Compound  Symmetry  System  Method  Remark  Result
lanthanum silver gold oxide La2AgAuO4  P-1, triclinic  -1% strain applied along the [010] axis  HSE06 hybrid DFT  -  calculated band gap E_g 2.96 eV
WAlO4  Cmmm  -  HSE06 hybrid DFT  -  calculated band gap E_g 0.00 eV
C10H6S2  P-1, triclinic  keeping the C10H6Se2 lattice  M05-2X  -  calculated band gap E_g 5.71 eV
CuMnNaSeTe  P3m1, trigonal  -  HSE06 hybrid DFT  -  calculated band gap E_g 0.82 eV
ordered Zr0.5Ti0.5S2  P2/m, monoclinic  -  HSE06+D3  -  shortest Ti–neighbor distance in the first coordination shell 2.425 Å; first-shell Ti bond distance (max.) 2.437 Å
Rb3AgH4  Imm2  -  N12-SX  doubtful  harmonic average of the effective mass of holes over crystal directions 1.215 mₑ
ordered Cs1.5Rb0.5Se  Fmmm, orthorhombic  -  r2SCAN meta-GGA  -  volume per atom 48.5 Å³/atom
Hf2Pd3Si4  P-3m1  -  WC  -  density of states N(E) averaged over approximately E_F ± 0.2 eV 0.427 states/eV per atom
strontium gold oxide SrAuO2  Cmmm, orthorhombic  -  MACE-MPA-0 (machine-learned potential)  -  volume per atom 16.1 Å³/atom
C4F2InSe2  P-1, triclinic  -  rev-vdW-DF2  -  density of states N(E) averaged over approximately E_F ± 0.4 eV 0.107 states/eV per atom
Co-In-Sn compound Co3InSn2  P4mm, tetragonal  -  rev-vdW-DF2  -  magnetic moment 0.59 μ_B/atom
Sb3Se8V  R-3m, rhombohedral  -  vdW-DF2  -  magnetic moment 0.09 μ_B/atom